Calculated properties

- hydrogen at an interstitial site near the junction of orthorhombic-phase HfO2(100) and amorphous SiO2, within amorphous SiO2, 1.0 Å off interface 2, attached to 1 O in charge state q = +1, to 1 Hf and 1 Si in charge state q = -1: HISS (remark: one site in one model; the same calculation in HSE06 missed its lab check) CTL (+1/-1) relative to the o-HfO2 VBM 5.24 eV
- single oxygen vacancy near the interface between (100)-oriented orthorhombic HfO2 and the amorphous Al2O3 beneath it, within a-Al2O3, 5.1 Å beyond interface 2, first shell of 3 Al: HSE06 (remark: one site in one model; a lower structure may be missing; this method missed its lab check) CTL (+2/0) relative to the o-HfO2 VBM 3.33 eV, thermodynamic (+2/0) charge-state transition level below the CB minimum of orthorhombic-phase HfO2 2.70 eV, thermodynamic charge-state transition energy (+2/0) measured from the valence band top of amorphous Al2O3 2.98 eV, trap depth below the conduction band of amorphous Al2O3, +2/0 transition 2.46 eV